At the transition-state theory on ωB97M-V//r²SCAN+rVV10 level, bis(ethylcyclopentadienyl)ruthenium adsorbed on a full inhibitor layer of (diethylamino)trimethylsilane (bound by SiMe3(NEt2) + H* → SiC3H9* + C4H11N; 2.8 per nm²) on amorphous SiO2 with 4.1 OH per nm² (1.45 nm² cell, gas at 10 Pa) (remark: not checked against measurements; one patch of a glass that a learned potential made; the slab has a lower form; with estimated vibrations) shows a log10 of the equilibrium fractional coverage by the intact molecule, ignoring reactions (250 °C) of -8.0.

At the transition-state theory on optB88-vdW//r²SCAN+rVV10 level, SiH2I2 adsorbed on Si(100)-(2×1):H with one H per dimer atom (1.18 nm² cell, gas at 10 Pa) (remark: not checked against measurements) shows a log10 of the equilibrium fractional coverage by the intact molecule, ignoring reactions (250 °C) of -9.0.

At the transition-state theory on rev-vdW-DF2//r²SCAN+rVV10 level, bis(ethylcyclopentadienyl)ruthenium adsorbed on a full inhibitor layer of HCOOH (bound by HCOOH → CHO2* + ½ H2; 5.6 per nm²), less one molecule per cell, on clean TiN(100) (1.78 nm² cell, gas at 10 Pa) (remark: not checked against measurements; with estimated vibrations) shows a log10 of the equilibrium fractional coverage by the intact molecule, ignoring reactions (250 °C) of -7.8.

At the transition-state theory on r²SCAN+rVV10 level, MoO2Cl2 adsorbed on a full inhibitor layer of 1,2-ethanedithiol (bound by ethanedithiol + OH* → C2H5S2* + H2O; 2.7 per nm²), less one molecule per cell, on OH-terminated amorphous Al2O3 (7.2 OH nm⁻²) (1.11 nm² cell, gas at 10 Pa) (remark: not checked against measurements; one patch of a glass that a learned potential made; the slab has a lower form; with estimated vibrations) shows a log10 of the equilibrium fractional coverage by the intact molecule, ignoring reactions (400 °C) of -3.7.

According to transition-state theory on r²SCAN+rVV10, MoCl5 adsorbed on a full inhibitor layer of bis(dimethylamino)dimethylsilane (bound by SiMe2(NMe2)2 + 2 H* → SiC4H13N* + C2H7N; 2.0 per nm²) on a-WO3 with 4.1 OH/nm² (W native oxide model) (1.46 nm² cell, gas at 10 Pa) (remark: not checked against measurements; one patch of a glass that a learned potential made; other bonds change too; with estimated vibrations) has a log10 of the equilibrium fractional coverage by the intact molecule, ignoring reactions (400 °C) of -8.4.

At the transition-state theory on optB88-vdW//r²SCAN+rVV10 level, bis(acetylacetonato)dicarbonylruthenium adsorbed on a full inhibitor layer of aniline (bound by aniline → C6H6N* + ½ H2; 1.9 per nm²) on bare Ru(0001) surface (1.57 nm² cell, gas at 10 Pa) (remark: not checked against measurements; with estimated vibrations) shows a log10 of the equilibrium fractional coverage by the intact molecule, ignoring reactions (250 °C) of 0.0.

According to transition-state theory on optB88-vdW//r²SCAN+rVV10, tricarbonyl(trimethylenemethane)ruthenium adsorbed on a full inhibitor layer of bis(dimethylamino)dimethylsilane (bound by SiMe2(NMe2)2 + H* → SiC4H12N* + C2H7N; 3.1 per nm²), less one molecule per cell, on amorphous Ta2O5 with 4.7 OH per nm² (1.27 nm² cell, gas at 10 Pa) (remark: not checked against measurements; one patch of a glass that a learned potential made; the slab has a lower form; with estimated vibrations) has a log10 of the equilibrium fractional coverage by the intact molecule, ignoring reactions (250 °C) of -7.8.

According to transition-state theory on optB88-vdW//r²SCAN+rVV10, H2 adsorbed on bare Cu(111) surface (0.88 nm² cell, gas at 10 Pa) (remark: not checked against measurements) has a log10 of the equilibrium fractional coverage by the intact molecule, ignoring reactions (250 °C) of -6.5.

At the transition-state theory on r²SCAN+rVV10 level, (cyclopentadienyl)tris(dimethylamido)hafnium adsorbed on clean (001) surface of C54-type TiSi2 (1.57 nm² cell, gas at 10 Pa) (remark: not checked against measurements; the adsorbed molecule has a nearly broken bond; the slab has a lower form) shows a log10 of the equilibrium fractional coverage by the intact molecule, ignoring reactions (250 °C) of 0.0.

At the transition-state theory on ωB97M-V//r²SCAN+rVV10 level, tetrakis(dimethylamido)hafnium adsorbed on a full inhibitor layer of 1,3-dimethylimidazol-2-ylidene (bound by IMe + H* → C5H9N2*; 0.8 per nm²) on amorphous HfO2 with 6.7 OH per nm² (1.19 nm² cell, gas at 10 Pa) (remark: not checked against measurements; crowded by its periodic images; one patch of a glass that a learned potential made; with estimated vibrations) shows a log10 of the equilibrium fractional coverage by the intact molecule, ignoring reactions (250 °C) of -0.1.

At the transition-state theory on optB88-vdW//r²SCAN+rVV10 level, trimethoxy(propyl)silane adsorbed on Cu native-oxide surrogate, Cu2O(100) with 5.6 bridging OH per square nanometer (1.43 nm² cell, gas at 10 Pa) (remark: not checked against measurements) shows a log10 of the equilibrium fractional coverage by the intact molecule, ignoring reactions (250 °C) of -4.8.

At the transition-state theory on r²SCAN+rVV10 level, AlCl3 adsorbed on a full inhibitor layer of butanethiol (bound by BuSH → C4H9* + S* + ½ H2; 2.7 per nm²) on bare W(110) (1.48 nm² cell, gas at 10 Pa) (remark: not checked against measurements; the inhibitors move aside, over an unknown barrier; with estimated vibrations) shows a log10 of the equilibrium fractional coverage by the intact molecule, ignoring reactions (250 °C) of 0.0.

At the transition-state theory on HSE06-D3(BJ)//r²SCAN+rVV10 level, MoF6 adsorbed on AlN(0001) with three NH2 and one NH3 per four surface Al atoms (1.00 nm² cell, gas at 10 Pa) (remark: not checked against measurements; includes a surface proton's move; the polar slab has an unscreened field) shows a log10 of the equilibrium fractional coverage by the intact molecule, ignoring reactions (250 °C) of -1.0.

According to transition-state theory on r²SCAN+rVV10, bis(cyclopentadienyl)cobalt adsorbed on a full inhibitor layer of aniline (bound by aniline → C6H6N* + ½ H2; 2.0 per nm²) on bare Co(0001) (1.47 nm² cell, gas at 10 Pa) (remark: not checked against measurements; the inhibitors move aside, over an unknown barrier; with estimated vibrations) has a log10 of the equilibrium fractional coverage by the intact molecule, ignoring reactions (250 °C) of -6.3.

At the transition-state theory on rev-vdW-DF2//r²SCAN+rVV10 level, tricarbonyl(trimethylenemethane)ruthenium adsorbed on a full inhibitor layer of trimethoxy(propyl)silane (bound by Si(nPr)(OMe)3 + H* → SiC5H13O2* + CH4O; 2.0 per nm²), less one molecule per cell, on OH-terminated amorphous TiO2 (4.1 OH nm⁻²) (1.46 nm² cell, gas at 10 Pa) (remark: not checked against measurements; one patch of a glass that a learned potential made; with estimated vibrations) shows a log10 of the equilibrium fractional coverage by the intact molecule, ignoring reactions (250 °C) of -7.9.

According to transition-state theory on optB88-vdW//r²SCAN+rVV10, tricarbonyl(2,3-dimethylbutadiene)ruthenium adsorbed on a full inhibitor layer of acetic acid (bound by AcOH + NH2* → C2H3O2* + NH3; 4.3 per nm²) on amorphous Si3N4 with 4.3 NH2 and 4.3 NH per nm² (1.16 nm² cell, gas at 10 Pa) (remark: not checked against measurements; one patch of a glass that a learned potential made; the slab has a lower form; with estimated vibrations) has a log10 of the equilibrium fractional coverage by the intact molecule, ignoring reactions (250 °C) of -6.5.

According to transition-state theory on optB88-vdW//r²SCAN+rVV10, MoCl5 adsorbed on a full inhibitor layer of butylamine (bound by BuNH2 → C4H10N* + ½ H2; 5.9 per nm²), less one molecule per cell, on bare Mo(110) surface (1.54 nm² cell, gas at 10 Pa) (remark: not checked against measurements; it binds more strongly between the inhibitors; the adsorbed precursor is ionized, so this holds only at about one per cell; with estimated vibrations) has a log10 of the equilibrium fractional coverage by the intact molecule, ignoring reactions (400 °C) of -0.4.

According to transition-state theory on r²SCAN+rVV10, H2 adsorbed on a full inhibitor layer of aniline (bound by aniline + OH* → C6H6N* + H2O; 2.3 per nm²) on m-ZrO2(-111) hydroxylated with 4.5 bridging OH nm⁻² (1.33 nm² cell, gas at 10 Pa) (remark: this method missed its lab check on layers' densities and losses) has a log10 of the equilibrium fractional coverage by the intact molecule, ignoring reactions (250 °C) of -7.9.